Computed values

Formula; Space group; Case; Theory; Result
Sr3Ru2O9; R-3m, no. 166; -; r²SCAN; "shear modulus G 56 GPa; Young's modulus 146 GPa"
Hf2Ru4SnSi; P4/mmm; (112) surface; r²SCAN; surface energy 2.21 J/m^2
Fe4AlSb2; I4/mcm, no. 140; -; r²SCAN; "calculated density 7.46 g/cc; E_hull (compound itself excluded from the hull) 272 meV atom⁻¹; E_coh 3.75 eV atom⁻¹; Fermi-level density of states 0.69 per eV per atom"
Er20Ru5RhPt54; I4, no. 79; -; r²SCAN; volume per atom 16.7 Å^3/atom